First-principles data

At the r2SCAN on HSE06 geometries level, Be on Si's site next to Ge on Si's site in 4H-SiC (P63mc) (4H polytype, charge -1, spin 1/2, on the hexagonal site of Si and the hexagonal site of Si, about C1 symmetry, nucleus: Si with 4 C at 1.85 to 1.90 Å, 1.85 Å from the atom with the most spin, mean of 2 alike) (remark: the isotropic part lacks core polarization) shows a Fermi-contact hyperfine coupling a for silicon-29 of 23.8 MHz and an anisotropic part b of the silicon-29 hyperfine interaction (where A∥ = a + 2b) of 0.49 MHz. At the DD-PBE0 on HSE06 geometries level, Bi on Si's site next to Se on Si's site in diamond cubic Si (Fd-3m) (charge 0, spin 1/2, about C3v symmetry, nucleus: Si with 4 Si at 2.36 Å, 4.45 Å from the atom with the most spin, mean of 3 alike) (remark: probably depends on the cell's size; the isotropic part lacks core polarization) shows a Fermi-contact hyperfine coupling a for silicon-29 of -14.1 MHz and an anisotropic part b of the silicon-29 hyperfine interaction (where A∥ = a + 2b) of 0.09 MHz.